First-principles data

Compound	Space group	System	Theory	Result
ThCr2Si2-type RbCo2Se2	I4/mmm	(101) surface, 11.0 Å film	r2SCAN+rVV10	net spin moment 0.97 μB/atom
In₇GaSe₅S₃	Pm, #6	-	SevenNet-0+D3(BJ) (machine-learned potential)	B0 32 GPa
CdZn₂S₃(112̄0)	R3m, #160	7.8 Å film	r2SCAN meta-GGA	surface energy 0.42 J m-2
Ca₃SiO	Imma, #74	S_O, 1 in 6	MACE-MPA-0 (machine-learned potential)	substitutional energy 3.69 eV
Ti₃RhPt₂	-	(110) thin film, about 8 Å thick ({110} on the underlying tetragonal axes), with Au for the outermost Pt	HISS	workfunction 4.48 eV
3R-GaSe	-	Ru_Ga (site 2 of 2), 1 in 14	MS-PBEl	total magnetic moment per cell 1 Bohr magnetons; maximum site-projected spin moment 0.613 Bohr magnetons
Ca₂CdBi₂(100)	Cmc2₁, #36	4.7 Å film	HSE06 hybrid DFT	conduction band minimum below the vacuum level 3.63 eV
Pt₂AgZn₂	-	(100) thin film, about 7 Å thick (on the ordered crystal's own axes), with Ni for the outermost Pt	DFT (PBEsol)	N(E) within ~0.2 eV of EF 0.441 states/eV per atom